Calculated properties

r2SCAN+rVV10 gives Ca2TeBr2 [P-3m1, trigonal] a 5s orbital population per Te atom (occupied states) of 1.8, an occupied Te 5s band center relative to the valence band maximum of -9.79 eV, a 5p orbital population per Te atom (occupied states) of 5.4, an occupied Te 5p band center relative to the valence band maximum of -1.27 eV, a 4p orbital population per Br atom (occupied states) of 5.7 and an occupied Br 4p band center relative to the valence band maximum of -2.84 eV. r2SCAN+rVV10 predicts that C13H14O2S2 [P-1, triclinic] has a hull distance of 188 meV per atom, an atomisation energy per atom of 4.79 eV per atom and a mass per unit volume of 1.47 g/cc. r2SCAN predicts that LiIn3F6 [Fm-3m, cubic] has a formation energy of -2.45 eV per atom. r2SCAN predicts that Ba2MgRh4Sb3 [P-4m2, tetragonal] has an elastic stiffness constant C11 of 125 GPa, an elastic stiffness constant C12 of 61.0 GPa, an elastic stiffness constant C13 of 79.3 GPa, an elastic stiffness constant C33 of 119 GPa, an elastic stiffness constant C44 of 40.2 GPa and an elastic stiffness constant C66 of 21.0 GPa. r2SCAN predicts that Ca3Mg4Si4 [Immm, orthorhombic] has a Bader volume averaged over Ca sites of 14.9 Å³, a Bader volume averaged over Mg sites of 7.2 Å³ and a Bader volume averaged over Si sites of 41.8 Å³. r2SCAN gives La3Au2Ge2 [C2/m, monoclinic] a perceptual lightness L* of 75, a CIELAB a* of -1, a CIELAB yellow-blue coordinate b* of 5 and a C* (CIELAB color) of 5. HSE06 predicts that MgSnVF6 [P-31c, trigonal] has a computed VBM–CBM gap of 3.10 eV. r2SCAN predicts that CaIr2Al4 [Pnma, orthorhombic] has a width of the energy range where the principal components of Re ε differ in sign of 0.00 eV and a mean imaginary dielectric constant ε₂ due to interband transitions at wavelengths of 800 to 2500 nm of 48.